| Crystal | Space group | System | Theory | Result |
|---|---|---|---|---|
| RuNiCu2 intermetallic | No. 8 | biaxial ε∥ = -2%, (100) plane | GGA-PBE | longest distance from Ni to its first shell of neighbours 2.664 Å; strain normal to the (100) plane 1.505 % |
| ZnCu2 intermetallic | No. 139 | biaxial ε∥ = +1%, (001) plane | GGA-PBE | calculated band gap 0.00 eV |
| GeNiSi | F-43m | - | MACE-MPA-0 (machine-learned potential) | lowest optical phonon at the zone centre (negative if imaginary) 198.1 cm⁻¹ |
| hafnium zirconium oxide (Hf3ZrO8) | No. 115 | - | GW (G0W0@PBE) | calculated band gap 6.06 eV |